{"compound": "Rb2AgIrCl6", "space_group": "#164", "method": "HSE", "remark": "without LO-TO splitting", "top zone-centre optical mode [cm-1]": 318}
{"compound": "HfS", "space_group": "#194", "system": "on the lattice of TiS", "method": "HSE", "remark": "without LO-TO splitting", "top zone-centre optical mode [cm-1]": 459}
{"compound": "CoIn2Cu", "space_group": "#123", "method": "HSE12s", "remark": "not the ground state; doubtful: it relaxed to a cell whose proportions differ from the given one's by over 8%; without LO-TO splitting", "top zone-centre optical mode [cm-1]": 172}
{"compound": "LiZrIrPb", "space_group": "#216", "method": "HSE", "remark": "without LO-TO splitting", "top zone-centre optical mode [cm-1]": 356}